Calculated properties

[r²SCAN+rVV10] clean Ta(110), full inhibitor layer of butanethiol (bound by BuSH → C4H9S* + ½ H2), 1.23 nm² surface unit cell, packing density 5.7 molecules/nm²: mean length of the S-Ta bonds to the surface = 2.56 Å, mean Bader charge of a molecule's largest adsorbed fragment = -0.81 e, change in the cell's dipole moment from the uninhibited surface (positive if its positive end points outward) = 1.93 e Å